Simulation summary

- CuGe2As3(0 0 1) surface (space group Cc, monoclinic), sites: 1: RPA, on RPBE's structures RPA adsorption energy of H -0.59 eV
- Cs2SiP2 (space group Ibam), (110) surface: r²SCAN+rVV10 γ_surf 0.2 J m⁻²